Calculated properties

Formula  Symmetry  System  Theory  Remark  Result  measured
MgLaSn2  I-42m  zinc dopant on a magnesium site, substitution level 1/8  DFT-r2SCAN  -  energy of substitution 0.61 eV  -
RuRh6Pd  P4/mmm  neutral missing rhodium atom (next to 2 Pd, 8 Rh and 2 Ru), vs. pure elements, 32 atoms/cell  DFT-PBEsol  -  ΔEf 2.07 eV  -
(10-10) NiAs-type barium oxide surface  P6_3/mmc  13.0 Å thick film  DFT-HSE06  -  calculated Eg^dir 1.771 eV  bulk BaO (NaCl type, Fm-3m): smallest direct gap = 3.98 eV (single crystal, 2 K, direct gap at X point)
(100) BeCdSe2 surface  Pmn2_1  7.8 Å thick film  WC  doubtful: it includes the strain energy of another functional's geometry  surface energy σ 0.47 J/m^2  -
Hf3TiS6Se2  Cm  free-standing 2D crystal, 1 layer thick  SCAN+rVV10  -  VBM depth below vacuum 6.20 eV  -
Hf6O  C2/m  sulfur dopant on an oxygen site, substitution level 1/4  r²SCAN+rVV10  doubtful: it includes the strain energy of another functional's geometry  energy of substitution 3.30 eV  -
(0001) NiSnSb surface  R-3m  7.0 Å thick film  DFT-HSE06  -  WF 4.41 eV  -
SrMg3Cu  P21/m  neutral Cu vacancy, 60-atom cell  v2-sregTM  -  DOS within ~0.4 eV of EF 0.552 states/eV per atom  -
Pd3AuZn4  P4/mmm  (110) surface, 10.2 Å film  DFT-HSE06  doubtful: it includes the strain energy of another functional's geometry  surface energy σ 1.20 J/m^2  -
Pd12CuSn3  P4/mmm  neutral missing palladium atom (site 3 of 5), 32-atom supercell  DFT-PBEsol  -  DOS within ~0.4 eV of EF 0.689 states/eV per atom  -
Li8SnGeO8  Amm2  -  DFT (LDA)  doubtful: it includes the strain energy of another functional's geometry  ΔHf -2.15 eV atom⁻¹  -
Hf4SSe6Te  Cm  neutral Hf vacancy (next to 2 S, 2 Se and 2 Te), 36-atom cell, from the pure elements  rev-vdW-DF2  doubtful: it includes the strain energy of another functional's geometry  ΔEf 5.91 eV  -
(010) PbSn5Te6 surface  C2/m  6.7 Å thick film  HSEsol  -  calculated bandgap 0.00 eV  -
(010) Mo2Si3C5 surface  Imm2  15.3 Å thick film  MS1  -  WF 4.95 eV  -
Ba2Au5Ga  -  (100) film, about 10 Å thick (on the ordered crystal's own axes)  TM  -  DOS within ~0.2 eV of EF 0.438 states/eV per atom  -
ScAgTe2  P-421m  -  DFT-HSE06  -  lattice parameter a 6.920 Å; lattice parameter c 4.475 Å; ρ 6.324 g/cc; average nearest-neighbour interatomic distance 2.844 Å; minimum interatomic distance 2.816 Å  -
SrPt3P  C2/m  Ba substituting for Sr, 1 in 6  r²SCAN+rVV10+SOC  doubtful: it includes the strain energy of another functional's geometry  energy of substitution 0.38 eV  -
(110) IrCo4 surface  I4/m  7.9 Å thick film  DFT-PBEsol  -  net magnetization 1.37 μ_B/atom  -
(10-10) SrAu2Cu surface  R-3m  3.8 Å thick film  DFT-r2SCAN  doubtful  DOS within ~0.2 eV of EF 0.547 states/eV per atom  -
OsAl  -  (110) surface slab, roughly 11 angstroms thick  DFT-HSE06  -  WF 4.93 eV  -
Mg3Cd3SSe5  Cm  lithium dopant on a magnesium site (site 2 of 3), substitution level 1/9  MS2  doubtful: it includes the strain energy of another functional's geometry  energy of substitution 1.72 eV  -
InAl3P3Sb  R3m  neutral missing aluminum atom (next to 1 P and 3 Sb), 32-atom supercell  DFT-HSE06  -  calculated width of the largest electronic gap close to EF 0.428 eV; calculated energy gap between occupied and unoccupied states 0.000 eV  -
Cd5S2Se3  R3m  (11-20) surface, 8.5 Å film  DFT-HSE06  -  VBM depth below vacuum 6.38 eV  -
(100) WMo3C4 surface  Pmn2_1  4.3 Å thick film  DFT-HSE06  -  calculated bandgap 0.00 eV  -